Relaxed structures from a DFT study of these cases:
- P on Si's site with added H near the interface of nitrided SiO2 on the polar faces of 4H-SiC
- P on Si's site near the interface of nitrided SiO2 on the polar faces of 4H-SiC

They can include metastable forms and reference structures, such as a clean host or a free molecule. Learned potentials proposed many of the starting structures, and made any amorphous part.

A periodic cell (C83H4N13O62PSi121), relaxed in r2SCAN:
284
Lattice="11.0972 0 0 -0.4268 11.089 0 -0.4669 -0.38 26.8402" pbc="T T T"
C 7.986 0.701 0.545
C 2.027 2.058 0.713
C 3.287 7.287 0.695
C 0.209 7.947 0.687
C 10.13 2.939 0.796
C 6.342 6.514 0.756
N 5.005 1.376 0.923
C 1.216 5.057 0.864
N 8.375 8.785 0.887
N 5.406 9.565 0.866
N 2.45 10.248 0.941
N 10.544 10.97 0.897
N 7.095 3.607 0.971
N 4.194 4.283 0.973
N 9.251 5.823 1.007
Si 9.729 1.134 1.307
Si 5.028 7.851 1.28
Si 1.995 8.549 1.332
Si 10.047 9.287 1.295
Si 7.104 10.006 1.253
Si 1.577 0.323 1.359
Si 6.681 1.902 1.351
Si 3.758 2.587 1.362
Si 0.764 3.331 1.425
Si 8.777 4.135 1.431
Si 5.843 4.775 1.437
Si 2.945 5.513 1.427
Si 8.05 7.075 1.404
Si 4.14 10.757 1.36
Si -0.157 6.249 1.467
C 1.579 0.376 3.249
C 9.684 1.132 3.212
C 6.71 1.856 3.242
C 4.995 7.771 3.198
C 1.994 8.495 3.229
C 10.126 9.237 3.209
C 7.13 10.027 3.184
C 4.143 10.732 3.248
C 3.713 2.59 3.259
C 0.747 3.332 3.292
C 8.832 4.087 3.299
C 5.857 4.826 3.303
C 2.883 5.561 3.295
C -0.118 6.285 3.318
C 7.981 7.055 3.279
Si 8.838 10.485 3.844
Si 6.279 0.139 3.875
Si 3.288 0.868 3.889
Si 0.301 1.603 3.882
Si 8.407 2.352 3.887
Si 5.426 3.088 3.9
Si 2.454 3.827 3.914
Si 10.549 4.558 3.923
Si 7.557 5.327 3.922
Si 4.584 6.061 3.905
Si 1.593 6.785 3.908
Si 9.691 7.537 3.906
Si 6.7 8.296 3.859
Si 3.712 9.004 3.862
Si 0.723 9.736 3.871
C 6.28 0.137 5.776
C 3.292 0.871 5.784
C 0.301 1.605 5.774
C 8.412 2.351 5.78
C 5.43 3.091 5.792
C 2.448 3.831 5.799
C 10.551 4.564 5.803
C 7.558 5.323 5.804
C 4.581 6.061 5.793
C 1.59 6.788 5.798
C 9.69 7.534 5.793
C 6.696 8.281 5.769
C 3.714 9.002 5.77
C 0.728 9.733 5.769
C 8.838 10.478 5.751
Si 1.583 0.368 6.388
Si 9.688 1.11 6.386
Si 6.708 1.858 6.413
Si 3.725 2.597 6.416
Si 0.739 3.33 6.412
Si 8.834 4.083 6.406
Si 5.852 4.822 6.422
Si 2.877 5.561 6.417
Si -0.126 6.3 6.41
Si 7.98 7.049 6.418
Si 4.996 7.782 6.416
Si 2.011 8.511 6.418
Si 10.119 9.256 6.408
Si 7.131 9.997 6.403
Si 4.147 10.728 6.403
C 1.586 0.36 8.268
C 9.688 1.108 8.264
C 6.709 1.863 8.305
C 3.727 2.597 8.301
C 0.74 3.328 8.298
C 8.829 4.089 8.28
C 5.847 4.82 8.312
C 2.879 5.561 8.296
C -0.13 6.304 8.285
C 7.983 7.045 8.312
C 4.994 7.777 8.309
C 2.01 8.512 8.319
C 10.121 9.261 8.306
C 7.13 9.994 8.299
C 4.149 10.729 8.298
Si -0.116 -0.097 8.91
Si 7.989 0.629 8.931
Si 5.002 1.366 8.938
Si 2.031 2.059 8.908
Si 10.093 2.84 8.868
Si 7.132 3.594 8.937
Si 1.166 5.089 8.894
Si 9.27 5.806 8.933
Si 6.273 6.546 8.946
Si 0.295 8.017 8.949
Si 8.415 8.773 8.945
Si 5.424 9.494 8.942
Si 2.441 10.242 8.927
Si 4.141 4.323 8.952
Si 3.29 7.278 8.961
C 10.083 2.844 10.72
C -0.11 -0.064 10.816
C 7.996 0.634 10.832
C 5.004 1.371 10.835
C 2.023 1.978 10.786
C 7.14 3.601 10.833
C 1.17 5.087 10.756
C 9.273 5.804 10.837
C 6.274 6.545 10.843
C 0.28 7.999 10.847
C 8.425 8.787 10.838
C 5.414 9.486 10.846
C 2.45 10.254 10.837
C 4.136 4.315 10.861
C 3.276 7.276 10.867
Si 0.736 3.307 11.163
Si 9.705 1.165 11.443
Si 6.707 1.879 11.446
Si 8.865 4.073 11.444
Si 7.994 7.055 11.442
Si 3.693 2.577 11.471
Si 5.861 4.819 11.483
Si 2.844 5.541 11.495
Si -0.117 6.269 11.491
Si 4.982 7.752 11.498
Si 1.967 8.51 11.508
Si 10.152 9.286 11.501
Si 7.127 9.998 11.459
Si 4.16 10.741 11.465
P 1.55 0.217 11.566
H 0.76 9.89 12.142
C 0.736 3.337 12.887
C 9.727 1.176 13.344
C 6.687 1.888 13.316
C 7.997 7.059 13.309
C 7.105 10.014 13.348
C 3.696 2.617 13.378
C 8.903 4.056 13.365
C 5.906 4.835 13.399
C 2.83 5.501 13.437
C 4.974 7.725 13.423
C 1.991 8.464 13.398
C 10.08 9.312 13.413
C 4.134 10.717 13.356
C 1.596 0.457 13.507
C -0.124 6.26 13.452
Si 0.352 1.862 13.915
Si 8.407 2.366 13.936
Si 2.217 3.74 13.899
Si -0.372 4.396 13.91
Si 7.663 5.335 13.934
Si 3.692 8.981 13.947
Si 6.255 0.165 13.954
Si 3.348 0.905 14.014
Si 5.427 3.134 13.997
Si 9.67 7.585 13.972
Si 6.701 8.266 13.979
Si 0.715 9.732 14.04
Si 8.795 10.556 13.96
Si 4.555 5.967 14.063
Si 1.576 6.73 14.1
C 0.737 3.313 15.209
H 6.715 8.262 15.46
O 3.633 0.973 15.642
O 8.386 2.201 15.577
O 7.956 5.455 15.551
O 3.499 8.96 15.572
O 8.545 10.748 15.595
N 6.296 0.417 15.699
O 4.558 5.688 15.706
N 9.506 7.776 15.685
N 5.373 3.109 15.76
N 0.737 9.435 15.813
N 1.642 6.803 15.878
Si 7.917 0.764 16.206
Si 5.053 1.471 16.305
H 0.72 3.288 16.298
Si 2.135 8.455 16.299
Si 8.993 6.321 16.447
Si 5.013 4.502 16.742
O 10.367 5.448 16.715
Si -0.615 8.784 16.703
Si 0.618 6.266 17.19
O 6.127 5.172 17.725
O 0.034 7.694 17.734
O 7.907 0.881 17.786
O 3.914 3.939 17.839
O 8.232 6.767 17.772
O 2.586 8.447 17.831
O 9.763 9.699 17.831
O 4.901 1.523 17.922
Si 6.879 6.348 18.536
O 1.166 5.665 18.618
O 5.962 7.677 18.697
O 0.289 0.655 18.832
Si 3.997 2.6 18.765
O 2.515 2.003 18.989
Si 10.014 10.476 19.221
Si 7.622 0.39 19.29
O 6.031 10.342 19.337
Si 2.47 8.864 19.372
O 2.085 10.434 19.402
Si 1.724 0.75 19.587
Si 5.539 8.836 19.75
O 9.008 -0.234 19.796
O 7.434 5.809 19.949
Si 0.685 6.383 20.033
O 3.95 8.774 20.003
O 10.143 6.221 20.123
O 1.434 7.844 20.104
O 7.411 1.737 20.153
O 4.637 2.821 20.224
O -0.377 9.81 20.561
Si 8.808 5.524 20.76
O 8.931 3.895 20.876
O 1.404 0.872 21.186
O 6.23 8.442 21.15
Si 7.923 2.712 21.354
O 1.194 5.654 21.394
Si 5.132 2.62 21.747
Si 0.206 10.67 21.833
O 6.553 3.385 21.922
O 5.435 1.074 22.153
O 8.576 6.145 22.225
O 7.587 10.43 22.16
O 8.66 1.835 22.506
Si 6.603 9.206 22.508
O 10.521 0.027 22.784
O 3.984 3.121 22.754
O 1.264 9.901 22.794
Si 8.967 0.324 23.005
Si 1.294 5.782 22.997
O 5.304 9.808 23.252
O 2.349 6.922 23.443
Si 5.276 0.238 23.531
Si 7.73 6.614 23.496
O 7.338 8.168 23.461
O 1.831 4.373 23.552
O 6.396 5.709 23.665
O -0.098 6.128 23.732
O 3.715 0.228 23.866
Si 3.185 3.662 24.039
Si 2.035 10.356 24.154
O 8.616 0.006 24.572
O 4.59 7.319 24.698
O 6.135 0.869 24.775
O 4.2 4.681 24.782
Si 5.297 5.862 24.829
O 8.635 6.534 24.814
Si 2.992 7.524 24.79
O 2.573 9.059 24.93
O 1.503 0.129 25.121
O 2.649 2.533 25.068
Si 10.126 6.05 25.093
O -0.055 2.157 25.205
O 8.268 2.365 25.347
Si 7.596 0.864 25.512
O 9.981 4.466 25.458
Si 1.423 1.651 25.677
Si 9.733 2.909 25.818
O 2.526 6.701 26.118
O -0.286 7.143 26.118
O 6.133 5.861 26.207
H 0.793 4.684 26.614

A periodic cell (C83H4N13O62PSi121), relaxed in r2SCAN:
284
Lattice="11.0972 0 0 -0.4268 11.089 0 -0.4669 -0.38 26.8402" pbc="T T T"
C 7.984 0.7 0.545
C 2.026 2.057 0.713
C 3.285 7.287 0.695
C 0.207 7.946 0.685
C 10.128 2.937 0.796
C 6.339 6.513 0.755
N 5.004 1.375 0.924
C 1.215 5.056 0.863
N 8.373 8.784 0.886
N 5.404 9.564 0.866
N 2.449 10.247 0.941
N 10.542 10.969 0.896
N 7.093 3.605 0.971
N 4.192 4.282 0.972
N 9.249 5.822 1.006
Si 9.727 1.133 1.307
Si 5.026 7.851 1.281
Si 1.993 8.549 1.332
Si 10.045 9.286 1.294
Si 7.102 10.005 1.254
Si 1.575 0.322 1.359
Si 6.679 1.9 1.351
Si 3.756 2.586 1.362
Si 0.763 3.33 1.424
Si 8.775 4.133 1.43
Si 5.841 4.775 1.435
Si 2.943 5.513 1.426
Si 8.047 7.074 1.403
Si 4.138 10.755 1.361
Si -0.159 6.247 1.464
C 1.577 0.376 3.248
C 9.682 1.131 3.212
C 6.709 1.854 3.243
C 4.992 7.771 3.198
C 1.992 8.495 3.229
C 10.124 9.236 3.208
C 7.127 10.026 3.184
C 4.141 10.731 3.249
C 3.712 2.589 3.258
C 0.745 3.332 3.291
C 8.83 4.085 3.298
C 5.854 4.826 3.301
C 2.881 5.562 3.294
C -0.119 6.284 3.315
C 7.978 7.054 3.277
Si 8.835 10.484 3.843
Si 6.274 0.137 3.879
Si 3.286 0.867 3.89
Si 0.298 1.603 3.882
Si 8.406 2.35 3.888
Si 5.426 3.087 3.898
Si 2.453 3.827 3.912
Si 10.546 4.558 3.921
Si 7.555 5.325 3.92
Si 4.582 6.061 3.905
Si 1.59 6.785 3.908
Si 9.688 7.533 3.901
Si 6.698 8.295 3.859
Si 3.709 9.004 3.864
Si 0.721 9.736 3.87
C 6.273 0.135 5.783
C 3.289 0.872 5.784
C 0.299 1.605 5.774
C 8.411 2.347 5.782
C 5.433 3.091 5.787
C 2.447 3.833 5.796
C 10.549 4.565 5.8
C 7.556 5.32 5.801
C 4.58 6.062 5.793
C 1.587 6.79 5.8
C 9.686 7.529 5.785
C 6.694 8.28 5.769
C 3.709 9.003 5.774
C 0.725 9.733 5.768
C 8.834 10.476 5.75
Si 1.58 0.368 6.388
Si 9.688 1.106 6.39
Si 6.706 1.857 6.416
Si 3.729 2.599 6.407
Si 0.736 3.332 6.405
Si 8.833 4.08 6.405
Si 5.851 4.821 6.42
Si 2.876 5.563 6.415
Si -0.129 6.3 6.407
Si 7.977 7.045 6.415
Si 4.993 7.783 6.417
Si 2.006 8.514 6.423
Si 10.113 9.248 6.397
Si 7.126 9.996 6.405
Si 4.137 10.728 6.415
C 1.579 0.365 8.268
C 9.691 1.098 8.271
C 6.708 1.861 8.307
C 3.735 2.604 8.286
C 0.74 3.335 8.289
C 8.829 4.084 8.278
C 5.848 4.82 8.311
C 2.879 5.566 8.295
C -0.134 6.304 8.285
C 7.979 7.04 8.309
C 4.991 7.779 8.31
C 2.002 8.518 8.327
C 10.113 9.244 8.284
C 7.123 9.993 8.301
C 4.131 10.729 8.318
Si 7.988 0.627 8.939
Si 4.999 1.368 8.941
Si 2.038 2.075 8.871
Si 10.097 2.834 8.868
Si 7.133 3.591 8.937
Si 4.143 4.329 8.947
Si 1.166 5.096 8.89
Si 9.268 5.801 8.933
Si 6.27 6.547 8.944
Si 0.289 8.016 8.948
Si 8.407 8.768 8.934
Si 5.414 9.498 8.949
Si -0.545 10.959 8.899
Si 3.286 7.286 8.959
Si 2.415 10.249 8.971
C 2.065 2.058 10.735
C 10.095 2.838 10.717
C 8.004 0.635 10.834
C 5.002 1.373 10.839
C 7.142 3.599 10.834
C 1.172 5.112 10.752
C 9.273 5.799 10.838
C 6.27 6.548 10.842
C 8.406 8.777 10.831
C -0.531 10.924 10.787
C 4.142 4.333 10.86
C 3.274 7.293 10.868
C 0.279 8.004 10.86
C 5.398 9.496 10.851
C 2.358 10.296 10.899
Si 0.737 3.348 11.169
Si 6.714 1.871 11.448
Si 8.871 4.061 11.447
Si 7.988 7.045 11.441
Si 9.751 1.137 11.453
Si 3.721 2.6 11.473
Si 5.867 4.824 11.484
Si 2.845 5.555 11.499
Si -0.118 6.271 11.497
Si 4.983 7.761 11.498
Si 1.969 8.523 11.496
Si 10.115 9.249 11.473
Si 7.116 10.008 11.458
Si 4.116 10.744 11.472
P 1.437 0.517 11.551
H 0.416 1.474 12.039
C 0.758 3.382 12.899
C 6.69 1.888 13.319
C 8.002 7.061 13.307
C 7.116 10.011 13.347
C 9.717 1.168 13.358
C 3.695 2.615 13.382
C 8.909 4.053 13.37
C 5.909 4.836 13.399
C 2.837 5.516 13.439
C 4.973 7.73 13.422
C 1.972 8.488 13.381
C 10.118 9.315 13.386
C 4.147 10.716 13.362
C 1.621 0.402 13.522
C -0.124 6.264 13.455
Si 0.366 1.861 13.889
Si 8.41 2.36 13.942
Si 2.227 3.754 13.92
Si -0.364 4.398 13.928
Si 7.668 5.334 13.933
Si 3.688 8.989 13.939
Si 6.265 0.163 13.955
Si 3.359 0.888 14.022
Si 5.431 3.132 13.998
Si 9.68 7.588 13.966
Si 6.703 8.268 13.978
Si 8.807 10.555 13.957
Si 4.561 5.973 14.064
Si 1.573 6.739 14.093
Si 0.724 9.733 14.082
C 0.751 3.306 15.22
H 6.715 8.259 15.459
O 3.649 0.975 15.649
O 8.394 2.193 15.584
O 7.952 5.461 15.55
O 3.489 8.951 15.563
O 8.557 10.73 15.597
N 6.309 0.411 15.702
O 4.561 5.688 15.707
N 9.506 7.786 15.679
N 5.386 3.109 15.761
N 0.736 9.438 15.831
N 1.637 6.807 15.875
Si 7.932 0.752 16.208
Si 5.07 1.471 16.308
H 0.736 3.278 16.309
Si 2.137 8.448 16.308
Si 8.988 6.33 16.442
Si 5.019 4.501 16.741
O 10.359 5.455 16.712
Si -0.623 8.785 16.712
Si 0.615 6.264 17.188
O 6.132 5.174 17.724
O 0.033 7.694 17.736
O 7.922 0.865 17.788
O 3.921 3.937 17.839
O 8.229 6.781 17.766
O 2.596 8.44 17.835
O 9.757 9.696 17.842
O 4.918 1.525 17.925
Si 6.88 6.352 18.534
O 1.165 5.663 18.613
O 5.96 7.677 18.7
O 0.292 0.652 18.834
Si 4.005 2.598 18.764
O 2.524 1.995 18.984
Si 10.015 10.477 19.229
Si 7.627 0.388 19.293
O 6.036 10.341 19.344
Si 2.475 8.86 19.376
O 2.087 10.429 19.4
Si 1.729 0.746 19.585
O 9.012 -0.23 19.81
Si 5.542 8.836 19.755
O 7.439 5.81 19.944
Si 0.687 6.38 20.031
O 3.953 8.774 20.011
O 7.412 1.74 20.149
O 10.145 6.22 20.122
O 1.436 7.84 20.104
O 4.637 2.821 20.226
O -0.372 9.808 20.565
Si 8.809 5.525 20.76
O 8.932 3.897 20.879
O 1.411 0.87 21.184
O 6.234 8.438 21.154
Si 7.924 2.712 21.354
O 1.196 5.65 21.392
Si 5.132 2.619 21.748
Si 0.21 10.671 21.835
O 6.553 3.384 21.922
O 5.437 1.072 22.152
O 8.574 6.149 22.223
O 7.589 10.427 22.165
O 8.659 1.834 22.505
Si 6.603 9.203 22.513
O 10.524 0.031 22.783
O 3.985 3.119 22.756
O 1.266 9.901 22.796
Si 8.97 0.323 23.007
Si 1.294 5.78 22.996
O 5.302 9.807 23.252
O 2.347 6.921 23.442
Si 5.277 0.238 23.531
Si 7.728 6.613 23.497
O 7.335 8.167 23.468
O 1.831 4.372 23.551
O 6.396 5.706 23.663
O -0.099 6.126 23.73
O 3.716 0.229 23.867
Si 3.184 3.66 24.04
Si 2.036 10.356 24.156
O 8.619 0.007 24.574
O 4.589 7.317 24.694
O 6.137 0.867 24.774
O 4.199 4.679 24.782
Si 5.296 5.861 24.827
O 8.634 6.529 24.813
Si 2.992 7.523 24.788
O 2.575 9.059 24.931
O 1.503 0.128 25.122
O 2.647 2.532 25.069
Si 10.126 6.047 25.092
O -0.056 2.154 25.205
O 8.266 2.365 25.346
Si 7.597 0.863 25.512
O 9.983 4.464 25.457
Si 1.422 1.65 25.678
Si 9.732 2.907 25.817
O 2.526 6.7 26.117
O -0.287 7.142 26.116
O 6.131 5.861 26.205
H 0.793 4.682 26.613

A periodic cell (C83H4N13O62PSi121, charge +1, net moment 1 μB), relaxed in r2SCAN:
284
Lattice="11.0972 0 0 -0.4268 11.089 0 -0.4669 -0.38 26.8402" pbc="T T T"
C 7.98 0.709 0.537
C 2.018 2.066 0.714
C 3.279 7.295 0.687
C 0.202 7.957 0.679
C 10.122 2.947 0.791
C 6.335 6.524 0.752
N 4.998 1.385 0.917
C 1.209 5.066 0.859
N 8.367 8.793 0.882
N 5.399 9.574 0.86
N 2.443 10.257 0.938
N 10.536 10.978 0.893
N 7.087 3.616 0.966
N 4.186 4.292 0.97
N 9.243 5.832 1.003
Si 7.097 10.015 1.241
Si 1.569 0.331 1.35
Si 9.721 1.143 1.296
Si 6.674 1.91 1.337
Si 5.021 7.86 1.269
Si 1.988 8.558 1.32
Si 10.039 9.296 1.283
Si 4.133 10.765 1.348
Si 3.75 2.596 1.351
Si 0.756 3.34 1.416
Si 8.769 4.144 1.42
Si 5.835 4.785 1.427
Si 2.938 5.523 1.418
Si 8.042 7.084 1.396
Si -0.165 6.258 1.455
C 1.571 0.385 3.243
C 9.675 1.141 3.206
C 6.702 1.865 3.234
C 4.987 7.78 3.193
C 1.986 8.503 3.222
C 10.117 9.245 3.202
C 7.121 10.035 3.178
C 4.137 10.74 3.241
C 3.707 2.6 3.252
C 0.738 3.343 3.286
C 8.822 4.097 3.292
C 5.848 4.837 3.298
C 2.876 5.571 3.289
C -0.126 6.295 3.31
C 7.972 7.065 3.275
Si 3.704 9.013 3.849
Si 8.829 10.494 3.831
Si 6.271 0.148 3.864
Si 3.282 0.877 3.873
Si 0.291 1.613 3.866
Si 8.398 2.362 3.875
Si 5.421 3.098 3.886
Si 2.447 3.837 3.9
Si 10.538 4.57 3.909
Si 7.549 5.337 3.913
Si 4.576 6.071 3.897
Si 1.584 6.792 3.895
Si 9.682 7.544 3.893
Si 6.692 8.306 3.85
Si 0.714 9.743 3.854
C 8.827 10.487 5.746
C 6.273 0.147 5.772
C 3.287 0.882 5.772
C 0.29 1.617 5.762
C 8.401 2.362 5.774
C 5.429 3.103 5.781
C 2.441 3.843 5.79
C 10.537 4.579 5.793
C 7.548 5.334 5.801
C 4.572 6.072 5.793
C 1.579 6.794 5.791
C 9.679 7.54 5.785
C 6.687 8.291 5.768
C 3.704 9.012 5.765
C 0.718 9.74 5.757
Si 1.574 0.378 6.353
Si 9.677 1.122 6.367
Si 6.7 1.868 6.405
Si 3.726 2.61 6.386
Si 0.724 3.348 6.381
Si 8.823 4.094 6.396
Si 5.844 4.833 6.415
Si 2.868 5.571 6.408
Si -0.136 6.31 6.4
Si 7.969 7.058 6.41
Si 4.987 7.793 6.41
Si 2 8.515 6.395
Si 10.107 9.259 6.383
Si 7.121 10.006 6.397
Si 4.14 10.739 6.387
C 1.577 0.375 8.242
C 9.675 1.12 8.254
C 6.699 1.871 8.308
C 3.734 2.615 8.274
C 0.722 3.352 8.269
C 8.819 4.098 8.278
C 5.838 4.832 8.314
C 2.868 5.571 8.3
C -0.14 6.316 8.288
C 7.972 7.056 8.313
C 4.983 7.79 8.314
C 1.996 8.512 8.301
C 10.108 9.259 8.285
C 7.119 10.005 8.305
C 4.142 10.74 8.294
Si -0.142 -0.103 8.848
Si 2.028 2.108 8.804
Si 7.979 0.638 8.931
Si 4.991 1.377 8.934
Si 10.085 2.85 8.856
Si 7.122 3.603 8.934
Si 4.135 4.336 8.947
Si 1.154 5.101 8.89
Si 9.257 5.815 8.929
Si 6.262 6.558 8.946
Si 0.284 8.029 8.938
Si 8.403 8.782 8.937
Si 5.412 9.507 8.948
Si 2.437 10.233 8.872
Si 3.279 7.29 8.955
C 2.036 2.056 10.685
C 10.082 2.847 10.716
C -0.09 -0.085 10.772
C 8.001 0.643 10.839
C 4.988 1.377 10.847
C 7.129 3.608 10.834
C 1.156 5.093 10.765
C 9.262 5.813 10.836
C 6.261 6.561 10.848
C 8.418 8.803 10.845
C 2.4 10.258 10.809
C 4.124 4.325 10.87
C 3.26 7.297 10.875
C 0.273 8.024 10.858
C 5.39 9.508 10.865
P 1.584 0.403 11.159
Si 0.71 3.329 11.183
Si 8.854 4.079 11.443
Si 7.983 7.061 11.45
Si 9.716 1.171 11.454
Si 6.705 1.886 11.457
Si 3.707 2.594 11.502
Si 5.854 4.831 11.488
Si 2.831 5.552 11.505
Si -0.132 6.279 11.494
Si 4.973 7.768 11.512
Si 1.955 8.505 11.517
Si 10.13 9.277 11.499
Si 7.113 10.016 11.474
Si 4.132 10.759 11.502
H 1.549 0.425 12.897
C 0.748 3.275 12.914
C 6.684 1.893 13.327
C 7.993 7.07 13.316
C 9.742 1.177 13.35
C 3.669 2.599 13.428
C 8.899 4.06 13.36
C 5.893 4.84 13.398
C 2.816 5.516 13.438
C -0.133 6.262 13.441
C 4.957 7.737 13.435
C 1.947 8.52 13.408
C 10.13 9.329 13.418
C 7.107 10.022 13.363
C 4.103 10.734 13.409
Si 8.411 2.367 13.939
Si 2.204 3.756 13.926
Si -0.378 4.403 13.903
Si 7.652 5.338 13.936
Si 6.26 0.175 13.985
Si 5.43 3.139 14.02
Si 9.67 7.587 13.985
Si 6.692 8.274 13.994
Si 3.669 8.988 13.976
Si 8.811 10.561 13.967
C 1.557 0.446 14.07
Si 0.325 1.883 14.074
Si 4.546 5.973 14.072
Si 1.554 6.732 14.112
Si 3.353 0.909 14.2
Si 0.7 9.722 14.245
C 0.699 3.402 15.242
H 6.707 8.267 15.474
O 8.438 2.196 15.577
O 7.927 5.444 15.551
O 3.464 8.914 15.596
O 8.607 10.741 15.605
N 6.364 0.426 15.724
O 4.544 5.686 15.708
N 9.501 7.752 15.698
O 3.745 1.005 15.784
N 5.441 3.136 15.776
N 1.617 6.74 15.892
N 0.732 9.338 15.946
Si 7.986 0.76 16.226
H 0.673 3.429 16.329
Si 5.177 1.512 16.379
Si 2.143 8.359 16.369
Si 8.969 6.295 16.455
O 10.329 5.407 16.723
Si 5.018 4.515 16.757
Si 10.453 8.712 16.789
Si 0.592 6.195 17.218
O 6.113 5.192 17.744
O 7.971 0.881 17.8
O 3.91 3.925 17.826
O 8.219 6.767 17.773
O 0.004 7.609 17.793
O 2.636 8.289 17.879
O 9.721 9.636 17.892
O 5.058 1.591 17.993
O 1.154 5.593 18.635
Si 6.872 6.362 18.558
O 5.963 7.694 18.701
O 0.312 0.607 18.806
Si 4.031 2.605 18.782
O 2.581 1.916 18.928
Si 7.64 0.406 19.308
O 2.079 10.355 19.333
O 6.055 10.351 19.338
Si 10.016 10.461 19.251
Si 2.494 8.796 19.398
Si 1.759 0.689 19.542
O 9.03 -0.193 19.834
Si 5.558 8.849 19.766
O 7.432 5.819 19.962
O 3.971 8.778 20.041
O 10.144 6.205 20.138
Si 0.686 6.335 20.052
O 1.451 7.788 20.131
O 7.399 1.755 20.156
O 4.597 2.877 20.257
O -0.368 9.791 20.579
Si 8.803 5.526 20.778
O 8.922 3.9 20.89
O 1.463 0.831 21.143
O 6.271 8.448 21.151
Si 7.911 2.72 21.367
O 1.191 5.601 21.41
Si 5.117 2.642 21.767
Si 0.228 10.672 21.832
O 6.543 3.395 21.936
O 5.415 1.087 22.146
O 8.571 6.158 22.236
O 7.614 10.428 22.178
O 8.648 1.843 22.515
Si 6.618 9.212 22.517
O 10.548 0.077 22.764
O 3.978 3.134 22.784
O 1.269 9.901 22.806
Si 8.99 0.338 23.009
Si 1.289 5.773 23.01
O 5.303 9.816 23.227
O 2.345 6.92 23.438
Si 5.274 0.243 23.521
Si 7.721 6.62 23.508
O 7.327 8.174 23.486
O 1.819 4.377 23.6
O 6.388 5.712 23.666
O -0.107 6.139 23.729
O 3.718 0.227 23.882
Si 3.181 3.67 24.07
Si 2.037 10.357 24.165
O 8.647 0.022 24.579
O 4.584 7.324 24.703
O 6.148 0.866 24.759
O 4.198 4.687 24.81
Si 5.293 5.87 24.832
O 8.625 6.533 24.825
Si 2.985 7.524 24.785
O 2.566 9.057 24.941
O 1.5 0.13 25.129
O 2.654 2.53 25.091
Si 10.121 6.057 25.09
O -0.058 2.161 25.203
O 8.262 2.379 25.345
Si 7.604 0.872 25.499
O 9.984 4.475 25.459
Si 1.417 1.653 25.677
Si 9.73 2.917 25.81
O 2.516 6.699 26.115
O -0.29 7.152 26.113
O 6.138 5.875 26.206
H 0.789 4.692 26.609
